clean Mo(110) surface, tetrakis(dimethylamido)molybdenum adsorbed on a full inhibitor layer of acetic acid (bound by AcOH → C2H3O* + O* + ½ H2; 3.9 per nm²), less one molecule per cell,, 1.54 nm² supercell, gas pressure 10 Pa
functional: transition-state theory on rev-vdW-DF2//r2SCAN+rVV10
remark: not checked against measurements; each molecule is taken to wait as the bound ion; its electronic state is in doubt; the adsorbed precursor is ionized, so this holds only at about one per cell; with estimated vibrations
log10 of the equilibrium fractional coverage by the intact molecule, ignoring reactions (250 °C): -1.7

Ru(0001), with a full layer of H in fcc hollows, (cyclopentadienyl)tris(dimethylamido)hafnium adsorbed, 1.01 nm² cell, gas at 10 Pa
functional: transition-state theory on rev-vdW-DF2//r2SCAN+rVV10
remark: not checked against measurements; a lower, reacted state exists; another reaction may be faster
log10 of the equilibrium fractional coverage by the intact molecule, ignoring reactions (250 °C): -7.8

amorphous HfO2 with 6.7 OH per nm², tetrakis(dimethylamido)hafnium adsorbed on a full inhibitor layer of aniline (bound by aniline + OH* → C6H6N* + H2O; 4.2 per nm²), 1.19 nm² cell, gas at 10 Pa
functional: transition-state theory on rev-vdW-DF2//r2SCAN+rVV10
remark: not checked against measurements; one patch of a glass that a learned potential made; with estimated vibrations
log10 of the equilibrium fractional coverage by the intact molecule, ignoring reactions (250 °C): -10.0

amorphous SiO<sub>2</sub> with a surface F density of 4.1 nm⁻², tricarbonyl(trimethylenemethane)ruthenium adsorbed, 1.45 nm² supercell, gas pressure 10 Pa
functional: transition-state theory on rev-vdW-DF2//r2SCAN+rVV10
remark: not checked against measurements; one patch of a glass that a learned potential made; the slab has a lower form
log10 of the equilibrium fractional coverage by the intact molecule, ignoring reactions (250 °C): -8.6

clean W(110) surface, trimethoxy(propyl)silane adsorbed, 1.13 nm² supercell, gas pressure 10 Pa
functional: transition-state theory on optB88-vdW//r2SCAN+rVV10
remark: not checked against measurements; the adsorbed molecule has a nearly broken bond
log10 of the equilibrium fractional coverage by the intact molecule, ignoring reactions (250 °C): 0.0

amorphous Si<sub>3</sub>N<sub>4</sub> with 4.3 NH<sub>2</sub> and 4.3 NH per 100 Å² of surface, bis(tert-butylimido)bis(dimethylamido)molybdenum adsorbed on a full inhibitor layer of acetylacetone (enol) (bound by Hacac + NH2* → C5H7O2* + NH3; 3.4 per nm²), 1.16 nm² supercell, gas pressure 10 Pa
functional: transition-state theory on optB88-vdW//r2SCAN+rVV10
remark: not checked against measurements; crowded by its periodic images; one patch of a glass that a learned potential made; the slab has a lower form; with estimated vibrations
log10 of the equilibrium fractional coverage by the intact molecule, ignoring reactions (250 °C): -5.3

amorphous Al<sub>2</sub>O<sub>3</sub> film surface with an areal OH density of 7.2/nm², trimethylaluminium adsorbed on a full inhibitor layer of (dimethylamino)trimethylsilane (bound by SiMe3(NMe2) + H* → SiC3H9* + C2H7N; 2.7 per nm²), less one molecule per cell,, 1.11 nm² supercell, gas pressure 10 Pa
functional: transition-state theory on HSE06-D3(BJ)//r2SCAN+rVV10
remark: not checked against measurements; one patch of a glass that a learned potential made; the slab has a lower form; with estimated vibrations
log10 of the equilibrium fractional coverage by the intact molecule, ignoring reactions (250 °C): 0.0

clean Cu(111) surface, triethylaluminium adsorbed, 0.88 nm² supercell, gas pressure 10 Pa
functional: transition-state theory on optB88-vdW//r2SCAN+rVV10
remark: not checked against measurements; crowded by its periodic images
log10 of the equilibrium fractional coverage by the intact molecule, ignoring reactions (250 °C): -3.9

bare C54-TiSi2(001), Hf(NO3)4 adsorbed, 1.57 nm² cell, gas at 10 Pa
functional: transition-state theory on rev-vdW-DF2//r2SCAN+rVV10
remark: not checked against measurements; a lower, reacted state exists; a structure isn't fully relaxed; includes a rearrangement of the surface; its electronic state is in doubt; the slab has a lower form
log10 of the equilibrium fractional coverage by the intact molecule, ignoring reactions (250 °C): 0.0

wz-CoO(0001) with 5.7 bridging OH nm⁻², as a model of the native oxide on cobalt, HfCl4 adsorbed on a full inhibitor layer of butanethiol (bound by BuSH + OH* → C4H9S* + H2O; 5.7 per nm²), less one molecule per cell,, 1.40 nm² supercell, gas pressure 10 Pa
functional: transition-state theory on rev-vdW-DF2//r2SCAN+rVV10
remark: not checked against measurements; this method nearly closes the oxide's gap; with estimated vibrations
log10 of the equilibrium fractional coverage by the intact molecule, ignoring reactions (250 °C): -7.9

hydroxylated monoclinic ZrO<sub>2</sub> (-111) surface with a bridging OH density of 4.5 nm⁻², (cyclopentadienyl)tris(dimethylamido)hafnium adsorbed, 1.33 nm² supercell, gas pressure 10 Pa
functional: transition-state theory on HSE06-D3(BJ)//r2SCAN+rVV10
remark: not checked against measurements; a lower, reacted state exists; includes a rearrangement of the surface
log10 of the equilibrium fractional coverage by the intact molecule, ignoring reactions (250 °C): -4.7

silicon (100) surface, 2×1 dimer reconstruction, with one hydrogen atom on each dimer atom, butylphosphonic acid adsorbed, 1.18 nm² supercell, gas pressure 10 Pa
functional: transition-state theory on HSE06-D3(BJ)//r2SCAN+rVV10
remark: not checked against measurements
log10 of the equilibrium fractional coverage by the intact molecule, ignoring reactions (250 °C): -7.5